Computed values

[DFT (r2SCAN)] thortveitite-type Mg2As2O7 [C2/m]: mass per unit volume = 3.97 g/cm^3, decomposition energy (negative if stable) = -3 meV atom⁻¹, cohesive energy Ec = 4.69 eV/atom [experiment: density = 3.982 g/cm³ (thortveitite type, directly measured density)]